First-principles data

1. tetragonal LaFeGa3 intermetallic [I4mm]: MS-B86bl magnetic moment 0.5 μB per atom
2. tetragonal palladium lead germanide (Pd5PbGe) [P4/mmm]: HSEsol (remark: without LO-TO splitting) highest zone-center phonon 249 cm⁻¹
3. tetragonal Rh8Ag intermetallic [I4/mmm]: GFN1-xTB (tight binding) volume 15 Å³ per atom
4. rhombohedral C4HfPZr7 [R3m]: PBEsol density of states within about 0.4 eV of the Fermi level 0.424 states/eV per atom, shear modulus (Hill average) 89.90 GPa, Young's modulus (Hill average) 222.1 GPa, elastic constant C11 316.0 GPa, elastic constant C12 74.01 GPa, elastic constant C13 73.13 GPa
5. AlPd6Te [P4/mmm], on the lattice of ScPd6Te: PET-OMat-S (machine-learned potential) bulk modulus 123 GPa
6. Co3Mo2Al [P4/mmm], on the lattice of Ti3Mo2Al: LDA calculated band gap 0.0 eV
7. V2InN [P63/mmc]: SevenNet-0 (machine-learned potential) (remark: without LO-TO splitting) highest zone-center phonon 463 cm⁻¹
8. orthorhombic Mg6Zr3Sc5 intermetallic [Amm2], Amm2 ordering, 25% unlike pairs: r2SCAN density 3.260 g/cm³, mean distance to the nearest neighbour 3.155 Å, lattice constant a 4.570 Å, lattice constant b 4.571 Å, lattice constant c 31.42 Å
9. tetragonal Fe7Al intermetallic [I4/mmm], biaxial ε_∥ = +1.2%, (001) plane: MEAM (force field) energy relative to the unstrained cell 2.255 meV/atom, mean in-plane stress, positive in tension 2.554 GPa
10. cubic Y2AuMg intermetallic [Fm-3m]: PET-MAD-S 1.6 (machine-learned potential) bulk modulus 59 GPa
11. orthorhombic vanadium molybdenum oxide (V2MoO8) [Cmm2]: evGW0@PBEsol calculated band gap 2.4 eV
12. hexagonal GaTe [P6_3/mmc], P = 6 GPa: rev-vdW-DF2 density of states within about 0.2 eV of the Fermi level 0.041 states/eV per atom
13. tetragonal AlInIr2Mg2Ti2 [P-4m2], biaxial ε_∥ = +1%, (001) plane: LAK (remark: doubtful) electron effective mass 1.87 electron masses
14. trigonal C4HfSiTi2 [P3m1]: r2SCAN formation energy -0.3 eV per atom
15. monoclinic Hf2O8SiTi [P2/m]: PBEsol hole mass (harmonic mean over directions) 1.847 m_e
16. tetragonal NbTa2Fe3 intermetallic [P4/mmm]: PBEsol bulk modulus 233 GPa